Calculated properties

| compound | space group | system | functional | remark | result |
|---|---|---|---|---|---|
| BiInTe3 | No. 11 | sheet, 2L | HSE06+D3 | - | average nearest-neighbor distance ⟨d_NN⟩ 2.790 angstrom; thickness excluding van der Waals radii 12.80 angstrom; mean interlayer distance 7.777 angstrom |
| GaNbO4 | No. 109 | (110) facet, 4.6 Å thick | DFT-PBEsol | - | E_surf 0.82 J/m^2 |
| Sr2SnO4 | No. 64 | (110) facet, 7.8 Å thick | r2SCAN+D3(BJ) | - | E_surf 1.44 J/m^2 |
| La3In3Ga | No. 2 | neutral La-site vacancy (8-fold site), 28-site supercell, all Δμ = 0 relative to the elemental phases | mBEEF | doubtful: it includes the strain energy of another functional's geometry | formation energy 2.82 eV |
| SnGe2Si5 | No. 121 | - | DFT (r2SCAN) | - | lattice parameter a 5.639 angstrom; cell parameter along the c axis 11.24 angstrom |
| SiO2 | No. 72 | Cd substituting for Si (site 2 of 2), x_Cd = 8.33% | DFT-PBEsol | - | reflectance R at λ = 589 nm 2.599 %; real part of the complex refractive index at 589 nm 1.363; optical extinction coefficient at a wavelength of 589 nm 0.118; real part of the complex refractive index at 193 nm 1.730; optical extinction coefficient at a wavelength of 193 nm 0.070 |
| Be3ZnTe4 | No. 215 | - | hybrid DFT (HSE06) | - | V/N 23.9 A^3/atom |
| HfMnO4 | No. 13 | - | hybrid DFT (HSE06) | not the ground state | V/N 10.2 A^3/atom |
| MgB4 | Pnma | Be substituting for Mg, 1 in 8 | DFT (r2SCAN) | - | lattice parameter a 5.506 angstrom; b-axis length 4.379 angstrom; cell parameter along the c axis 7.272 angstrom; average distance from the dopant site to its 5 nearest neighbors 2.265 angstrom; change in cell volume per atom -1.287 % |
| GaAl7P7As | Cm | - | hybrid DFT (HSE06) | - | calculated largest E_g near the Fermi energy 2.216 eV; calculated energy gap between occupied and unoccupied states 2.216 eV |
| Sr2PdAl | No. 160 | (11-20) facet, 13.1 Å thick | PET-OMat-S (machine-learned potential) | - | E_surf 0.53 J/m^2 |
| wurtzite-stannite Cu2CdSiS4 | - | Sn substituting for Cu, substitution level 1/8 | PET-OMat-S (machine-learned potential) | - | ΔE_sub 1.65 eV |
| Pd5Ni | No. 123 | - | PBEsol+SOC | - | total magnetic moment per atom 0.38 μ_B/atom |
| InGaTe | - | (11-20) film, ca. 8 Å thick | hybrid DFT (HSE06) | doubtful: this k-mesh is coarse for a metal | WF 3.91 eV |
| Sr4CuNi3Ge2Si2 | No. 42 | - | MACE-MPA-0 (machine-learned potential) | - | Debye temperature from elastic constants 229.7 K |
| TaNb6 | No. 139 | - | HISS | - | calculated E_gap 0.00 eV |
| Ti3In | No. 221 | - | PBEsol+SOC | - | density of states within about 0.2 eV of the Fermi energy 1.091 states/eV per atom |
| SnPtS3Se | No. 8 | sheet, 3L | HISS+SOC | doubtful | ionization energy 7.15 eV |
| Hf2ZrCo4Si4 | Immm | neutral Si-on-Co antisite, 33-atom cell, from the pure elements | hybrid DFT (HSE06) | doubtful: it includes the strain energy of another functional's geometry | formation energy -0.22 eV |
| FeNiSnO4 | No. 74 | Bi substituting for Fe, substitution level 1/4 | DFT (r2SCAN) | - | lattice parameter a 6.012 angstrom; b-axis length 6.333 angstrom; cell parameter along the c axis 8.882 angstrom; average distance from the dopant site to its 4 nearest neighbors 2.250 angstrom; change in cell volume per atom 5.115 % |
| 1T-HfS2 | - | Mn substituting for Hf, substitution level 1/9 | r2SCAN+rVV10 | - | net spin magnetization integrated over the cell 3 Bohr magnetons; maximum local spin moment 3.168 Bohr magnetons |
| BaAlP2O8 | No. 164 | - | DFT-PBEsol | - | formation energy from the elements -2.60 eV atom⁻¹ |
| CsCaHF2 | No. 123 | - | hybrid DFT (HSE06) | - | calculated largest E_g near the Fermi energy 5.576 eV; calculated energy gap between occupied and unoccupied states 5.576 eV |
| Sn2Ge2SSe7 | P1 | Al substituting for Ge (next to 6 Se), 1 in 4 | MACE-MPA-0+D3(BJ) (machine-learned potential) | - | ΔE_sub -1.34 eV |